Computed values

Crystal & Space group & Functional & Calculated bandgap energy [eV] \\
\hline
K3PaSe4 & Cmmm & r²SCAN+rVV10 & 1.37 \\
Hf2 N6 Ti3 Zr1 & C2/m, no. 12 & HSE & 0.00 \\
As5 Ba2 In5 & Pnma, no. 62 & HSE & 0.60 \\
Ac1 Cl1 O1 & P4/nmm, no. 129 & HSE & 5.80 \\
Cs2 O3 Os1 & P6$_3$/mmc, no. 194 & HSE & 3.20 \\
Ag1 La1 S3 Sr1 & P2$_1$/m, no. 11 & HSE & 2.37 \\
CuInSiSe4 & I-4 & HSE & 2.19 \\
Ce1 I2 La1 O2 & P4mm, no. 99 & HSE & 3.51 \\
Cu1 F6 Fr2 Rb1 & Fm-3m, no. 225 & HSE & 4.30 \\
Ge3 Ni1 Pd4 Sr2 & P-4m2, no. 115 & r²SCAN & 0.00 \\
Ba1 Ir1 Rh1 Sn2 & P4/nmm, no. 129 & HSE & 0.00 \\
MgAu5Sb & P4/mmm & r²SCAN & 0.00 \\
Cd1 Na1 P1 Se4 & I-4, no. 82 & HSE & 2.97 \\
F6 La1 Np1 & Amm2, no. 38 & r²SCAN+U & 2.62 \\
C1 Ca3 Ir2 & C2/c, no. 15 & HSE & 0.00 \\
F3 O1 Pd2 & Pm, no. 6 & HSE & 0.83 \\